ωB97X-D3(BJ) gives gaseous Zr(OMe)4(CO)⁻ (doublet, anion of: carbonyltetramethoxozirconium) a widest angle at zirconium between two Zr–O bonds of 161 °.